Computed values

compound & symmetry & method & result \\
\hline
HgZrSe$_{2}$ & R$\bar{3}$m & r2SCAN+rVV10 & effective mass of holes in the a–b plane 0.80 m₀; m$_{h}$* (∥ c) 0.15 m₀ \\
Ge2TeSe & R-3m & r2SCAN & effective mass of holes in the a–b plane 0.039 m₀; m$_{h}$* (∥ c) 0.030 m₀ \\
Rb$_{4}$ScPu$_{3}$S$_{8}$ & R$\bar{3}$m & r2SCAN+rVV10 & effective mass of holes in the a–b plane 37 m₀ \\
HgCdTe2 & Pmn21 & r2SCAN+rVV10 & hole effective mass along a 0.52 m₀; m*$_{h}$,b 0.68 m₀; m$_{h}$* (∥ c) 0.95 m₀ \\